Computed values

| Formula | Symmetry | Case | Theory | Modulus of rigidity (G) [GPa] | Tensile modulus [GPa] | experimental value |
|---|---|---|---|---|---|---|
| ThRu3C | #221 | treated as non-magnetic | r2SCAN meta-GGA | 111 | 288 | - |
| Y2Os3Ir | #194 | - | DFT (PBE) | 68 | 184 | - |
| Al3BC3 | #194 | - | r2SCAN meta-GGA | 62.5 | 166 | Al3BC3 (phase not stated): shear modulus 64 GPa (ceramic), Young's modulus 163 GPa (ceramic) |
| Eu3Be3Si2As | #187 | - | r2SCAN+rVV10 | 60.2 | 140 | - |